According to HSE06, SrCaCuSb (#119) has a calculated band gap of 0.35 eV. According to rev-vdW-DF2, a (0001) slab of TaAlSi (#153) (film thickness 9.0 Å) has a calculated band gap of 0.00 eV.